HSE06 on r²SCAN+rVV10 geometries predicts that ZB AlN containing 25% magnesium and 25% silicon (cation basis) (stress-free, one quasi-random Al24Mg12Si12N48 cell) (remark: this method missed its lab check) has a theoretical bandgap (counting any defect levels) of 3.33 eV.
r²SCAN+rVV10 gives layered hexagonal AlN doped with 25 cat% Sc, held flat (clamped to the wurtzite phase's (0001) plane at +1% biaxial strain, one quasi-random Al36Sc12N48 cell) (remark: the same calculation in HSE06 missed its lab check) a theoretical bandgap (counting any defect levels) of 2.02 eV.